{"compound": "GaZnTiZr", "space_group": "I4̄m2, No. 119", "system": "(100) surface plane, 6.2 Å film", "method": "HISS+SOC", "remark": "doubtful: it includes the strain energy of another functional's geometry", "surface formation energy [J/m²]": 1.81}
{"compound": "GaCuAu₂Sc₄", "space_group": "R3̄m, No. 166", "system": "(112̄0) surface plane, 11.7 Å film", "method": "r2SCAN", "electronic DOS in a window of about ±0.2 eV centered on the Fermi energy [states/eV per atom]": 0.742}